Simulation summary

trigonal CrW2Ni9 (No. 164) / LDA (remark: doubtful: it includes the strain energy of another functional's geometry) / formation energy referenced to the Pm-3m phases of CrNi3 and WNi3: -40.09 meV per atom